1. Fe₆BSiGe [P-6, no. 174]: PBEsol volume 10.7 Å3/atom
2. ScAgTe₂ [P-42₁m, no. 113]: PBEsol volume 25.4 Å3/atom
3. Au3In3S3Te2Se [Cm]: PET-OMat-S (machine-learned potential) volume 29.3 Å3/atom
4. GaAl2BP4 [P3m1]: SevenNet-l3i5 (machine-learned potential) volume 18.5 Å3/atom